First-principles data

Formula  Symmetry  Method  Result
C7H19CoN12  P-1  r²SCAN+rVV10  hole mass (at 12° from [01−1]) 33 m_e
NaCuAsO4  P2_1/c, no. 14  HSE  calculated band gap 3.8 eV
LaNi8P2  C2/m, no. 12  r²SCAN  absorption of a small sphere in water (400 to 700 nm) 19 μm²/μm³; absorption of a small sphere in water (700 to 1350 nm) 4.6 μm²/μm³
C6H8AgBF4N4  P-1, no. 2  r²SCAN+rVV10  field gradient Vzz (B) -0.193 ×10²¹ V/m²; field gradient's asymmetry (B) 0.79; quadrupole coupling size (B) 0.190 MHz; highest NQR line (B) 0.104 MHz